Simulation summary

Compound & Symmetry & Theory & Phonon-limited resistivity at 300 K along the best direction, with spin-orbit coupling [μΩ cm] & Ratio of the highest to the lowest resistivity by direction, with spin-orbit coupling & Phonon-limited resistivity at 77 K by Ziman's formula, with spin-orbit coupling [μΩ cm] & Rise of the phonon-limited resistivity with temperature at 300 K, with spin-orbit coupling [% per K] & Drude lifetime of the electrons at 300 K, with spin-orbit coupling [fs] & Plasma energy in PBEsol, with spin-orbit coupling [eV] \\
\hline
In8Au5Rb2 & P-3m1, No. 164 & PBEsol & 21.37 & 51.99 & 6.93 & 0.342 & 12.0 & 3.58 \\
FeB-type HfB & Pnma, No. 62 & PBEsol & 11.18 & 2.40 & 2.26 & 0.411 & 12.6 & 4.67 \\
Hf3BeB5 & P-62m & PBEsol & 7.03 & 1.45 & 0.70 & 0.485 & 25.8 & 4.91 \\
Os4ReTi5 & R-3m, No. 166 & PBEsol & 7.36 & 1.14 & 0.90 & 0.384 & 31.4 & 4.51 \\
ZrHf3C4 & Pm-3m, No. 221 & PBEsol & 15.98 & 1.00 & 1.08 & 0.515 & 30.6 & 3.16 \\
HfScN2 & P4/mmm, No. 123 & PBEsol & 8.90 & 1.07 & 0.67 & 0.479 & 11.2 & 6.84 \\
Ta2NbRe2 & I4/mmm & PBEsol & 4.31 & 1.87 & 0.68 & 0.370 & 37.2 & 5.08 \\
Mg2HfIr2Ag & P4/mmm & PBEsol & 5.60 & 2.91 & 1.86 & 0.355 & 23.2 & 4.61 \\